Q: What does r²SCAN give for the (101) facet of Ag4Au5Pt in No. 123 (d_slab = 11.3 Å) (remark: doubtful)?
A: The near-Fermi-level density of states (DOS, window half-width ≈ 0.2 eV) is 0.396 states/eV per atom.

Q: What does r²SCAN+SOC give for the (100) facet of CuGaSi2Sr in No. 119 (d_slab = 4.3 Å) (remark: doubtful)?
A: The near-Fermi-level density of states (DOS, window half-width ≈ 0.2 eV) is 0.618 states/eV per atom.

Q: What does HSE03+SOC give for BaPdSb2Zn in No. 129?
A: The near-Fermi-level density of states (DOS, window half-width ≈ 0.2 eV) is 0.267 states/eV per atom.

Task: estimate the GGA-PBEsol result for the (0001) facet of Ag3Cu in No. 194 (d_slab = 9.1 Å).
Answer: near-Fermi-level density of states (DOS, window half-width ≈ 0.2 eV) 0.222 states/eV per atom

Task: estimate the HISS result for the (11-20) facet of C2Nb4SSn in No. 187 (d_slab = 4.9 Å).
Answer: near-Fermi-level density of states (DOS, window half-width ≈ 0.2 eV) 0.381 states/eV per atom

Task: estimate the LDA result for a slab cut parallel to the (100) plane of AlGeSc (roughly 8 angstroms thick, using the ordered phase's crystallographic axes, outermost aluminum atoms replaced by thallium).
Answer: near-Fermi-level density of states (DOS, window half-width ≈ 0.2 eV) 0.541 states/eV per atom

Task: estimate the HSE12s result for the (0001) surface of RhCu2 in P-3m1 (6.3 Å film).
Answer: near-Fermi-level density of states (DOS, window half-width ≈ 0.2 eV) 0.471 states/eV per atom

Task: estimate the r²SCAN+rVV10 result for the (100) facet of La5PSe4 in No. 139 (d_slab = 8.5 Å).
Answer: near-Fermi-level density of states (DOS, window half-width ≈ 0.2 eV) 0.589 states/eV per atom

Task: estimate the HSE06 result for the (11-20) surface of SrPtSb in P-6m2 (9.0 Å film).
Answer: near-Fermi-level density of states (DOS, window half-width ≈ 0.2 eV) 0.549 states/eV per atom

Task: estimate the r²SCAN+D3(BJ) result for Mg3Rh2Y3Zn in No. 189.
Answer: near-Fermi-level density of states (DOS, window half-width ≈ 0.2 eV) 0.580 states/eV per atom

Task: estimate the r²SCAN result for the (110) surface of Sr2InSn in Fm-3m (8.5 Å film).
Answer: near-Fermi-level density of states (DOS, window half-width ≈ 0.2 eV) 0.544 states/eV per atom

Q: What does r²SCAN+SOC give for OSU in No. 129 (remark: doubtful)?
A: The near-Fermi-level density of states (DOS, window half-width ≈ 0.2 eV) is 0.266 states/eV per atom.

Task: estimate the HSE06 result for the (100) facet of AuPSr in No. 119 (d_slab = 6.4 Å).
Answer: near-Fermi-level density of states (DOS, window half-width ≈ 0.2 eV) 0.441 states/eV per atom

Q: What does HSE06 give for the (010) surface of Au2Ag12In5 in C2/m (7.7 Å film)?
A: The near-Fermi-level density of states (DOS, window half-width ≈ 0.2 eV) is 0.303 states/eV per atom.

Task: estimate the WC result for the (0001) facet of Co3Hf2Sc2 in No. 166 (d_slab = 14.0 Å).
Answer: near-Fermi-level density of states (DOS, window half-width ≈ 0.2 eV) 0.513 states/eV per atom

Q: What does GGA-PBEsol give for the (0001) facet of Au3Mn in No. 194 (d_slab = 7.0 Å) (remark: not the ground state; doubtful)?
A: The near-Fermi-level density of states (DOS, window half-width ≈ 0.2 eV) is 0.407 states/eV per atom and the spin polarization P close to the Fermi level is -31.79 %.

Task: estimate the WC result for a slab cut parallel to the (010) plane of Al2Ru3Ti (approximately 13 Å thick, {110} in cubic notation, with gallium replacing the outermost aluminum).
Answer: near-Fermi-level density of states (DOS, window half-width ≈ 0.2 eV) 0.782 states/eV per atom

Q: What does BEEF-vdW give for the (101) facet of RhSn2 in No. 140 (d_slab = 8.5 Å) (remark: doubtful)?
A: The near-Fermi-level density of states (DOS, window half-width ≈ 0.2 eV) is 0.565 states/eV per atom.

Task: estimate the r²SCAN result for the (100) facet of AgSiY in No. 62 (d_slab = 14.1 Å).
Answer: near-Fermi-level density of states (DOS, window half-width ≈ 0.2 eV) 0.331 states/eV per atom

Task: estimate the r²SCAN+SOC result for Ca2PSb2Sc2 in No. 139.
Answer: near-Fermi-level density of states (DOS, window half-width ≈ 0.2 eV) 0.625 states/eV per atom

Q: What does r²SCAN give for the (001) surface of MoPt2 in Immm (8.3 Å film)?
A: The near-Fermi-level density of states (DOS, window half-width ≈ 0.2 eV) is 0.875 states/eV per atom.

Q: What does r²SCAN+rVV10 give for the (10-10) surface of CaCu2Si in R-3m (7.1 Å film)?
A: The near-Fermi-level density of states (DOS, window half-width ≈ 0.2 eV) is 0.264 states/eV per atom.

Q: What does HSE06 give for the (001) facet of CoCr2 in No. 139 (d_slab = 11.1 Å)?
A: The near-Fermi-level density of states (DOS, window half-width ≈ 0.2 eV) is 0.463 states/eV per atom.

Q: What does r²SCAN give for Co3Pd2Pt in No. 12?
A: The near-Fermi-level density of states (DOS, window half-width ≈ 0.2 eV) is 0.878 states/eV per atom, the spin polarization P close to the Fermi level is -71.44 % and the highest spin moment of any atom is 2.132 μ_B.

Task: estimate the LDA result for a slab cut parallel to the (110) plane of Fe2Ge (thickness ≈ 11 Å, Mn substituted for the outermost Fe).
Answer: near-Fermi-level density of states (DOS, window half-width ≈ 0.2 eV) 1.029 states/eV per atom, spin polarization P close to the Fermi level 3.59 % and highest spin moment of any atom 2.118 μ_B

Q: What does r²SCAN give for the (100) facet of Co2MoPt in No. 119 (d_slab = 5.5 Å)?
A: The near-Fermi-level density of states (DOS, window half-width ≈ 0.2 eV) is 0.833 states/eV per atom, the spin polarization P close to the Fermi level is -33.72 % and the highest spin moment of any atom is 1.997 μ_B.

Task: estimate the HSE06 result for Ag7Cu2 in No. 2.
Answer: near-Fermi-level density of states (DOS, window half-width ≈ 0.2 eV) 0.212 states/eV per atom

Q: What does HSE12 give for the (11-20) facet of C4Nb3W in No. 166 (d_slab = 4.7 Å)?
A: The near-Fermi-level density of states (DOS, window half-width ≈ 0.2 eV) is 0.364 states/eV per atom.

Task: estimate the HISS result for the (110) facet of AlNiRh2 in No. 225 (d_slab = 4.2 Å).
Answer: near-Fermi-level density of states (DOS, window half-width ≈ 0.2 eV) 0.268 states/eV per atom, spin polarization P close to the Fermi level -46.07 % and highest spin moment of any atom 1.479 μ_B

Task: estimate the HSE06 result for the (100) surface of CaRhSi in P4/nmm (8.2 Å film).
Answer: near-Fermi-level density of states (DOS, window half-width ≈ 0.2 eV) 0.325 states/eV per atom

Q: What does GGA-PBEsol give for the (010) facet of CuFe5Ni6 in No. 65 (d_slab = 5.3 Å)?
A: The near-Fermi-level density of states (DOS, window half-width ≈ 0.2 eV) is 1.053 states/eV per atom, the spin polarization P close to the Fermi level is -64.84 % and the highest spin moment of any atom is 3.023 μ_B.

Q: What does GGA-PBEsol give for the (110) facet of InMnScSe3 in No. 63 (d_slab = 11.1 Å) (remark: not the ground state)?
A: The near-Fermi-level density of states (DOS, window half-width ≈ 0.2 eV) is 0.221 states/eV per atom, the spin polarization P close to the Fermi level is -30.16 % and the highest spin moment of any atom is 3.921 μ_B.